Computed values

Compound; Space group; Functional; Remark; Cell volume per atom [Å^3/atom]
HfTi2Ga; P4/mmm; TM; -; 17.1
TiSi3C4; P3m1; GAM; -; 10.9
K3TlF4; Pm-3m; r2SCAN+D3(BJ)-ATM; -; 19.4
NbAuAl; P-6m2; rev-vdW-DF2; -; 17.0
Ga2AlPAs2; I-4m2; GGA-PBEsol; -; 21.9
Pb7S2Se3Te2; R3m; r2SCAN+rVV10; -; 37.7
ScNbMoGa; Cmm2; HSE; -; 17.6
Au2Ge2BiSb; Pm; HSEsol; doubtful: it relaxed to a cell whose proportions differ from the given one's by over 8%; 22.0